Calculated properties

Crystal	Space group	System	Theory	Result
TiSnS₂Se₂	-	two-dimensional structure	r²SCAN	density of states at the Fermi level 0.175 states/eV per atom
WMoS2Se2	-	sheet, +0.8% uniaxial strain along a shortest lattice vector	r²SCAN	calculated smallest direct gap 1.575 eV
ScYN₂	R3̄m	-	PBEsol	formation energy -1.94 eV per atom
AlB₃N₄	Pmm2	-	LDA	calculated band gap 2.29 eV